DFT results

Formula; Theory; Remark; r_Rh–Si (new bond in product 1) [Å]; Mayer bond order of the new Rh-Si bond in the first product; q_Hirshfeld(Rh) in product 1 [e]
gas-phase silylation Rh(CH2CHCHCH2)Cp + SiH4 → Rh(CH2CHCHCH2)(SiH3) + CpH; ωB97X-D3(BJ); an atom bridges the metal and another atom in the product; 2.18; 1.07; 0.07